Computed values

compound	case	theory	result
fourth intermediate in the aqueous cleavage of the Ge-Ge bond of Ge(OH)3-GeH3 (a cluster model of germanium) by water (helped by H3PO4)	3 further explicit waters, etchant at 1 mol/L, associative path; at this point: with the bond broken and a new group on the center	ωB97M-V/SMD//B3LYP-D4	IAO atomic charge at the Ge centre 1.80 e; net atomic charge of the leaving Ge from IAO population analysis -0.30 e
second intermediate of the Ge(SiH$_3$)(OH)F–SiH$_3$ cluster (modelling SiGe) during hydrolytic cleavage of its Ge–Si bond in water	3 further explicit waters, in pure water, associative path; at this point: with the bond broken and a new group on the center	ωB97M-V/SMD//B3LYP-D4	IAO atomic charge at the Ge centre 1.38 e; net atomic charge of the leaving Si from IAO population analysis -0.27 e
second transition state in the aqueous cleavage of the Ge-Ge bond of GeH2(GeH3)-GeH3 (a cluster model of germanium) by water	6 further explicit waters, in pure water, direct path with no adduct; at this point: H transfer	ωB97M-V/SMD//B3LYP-D4	IAO atomic charge at the Ge centre 0.67 e; net atomic charge of the leaving Ge from IAO population analysis -0.19 e